First-principles data

The (10-10) surface of delta-Pd2Al3 [P-3m1] (10.9 Å film) was studied in r2SCAN+rVV10, where its work function equals 4.67 eV. trigonal AlW₂ (112̄0) [#164] (film 13.3 angstroms in thickness) was studied in r2SCAN meta-GGA, where its theoretical band gap equals 0.00 eV.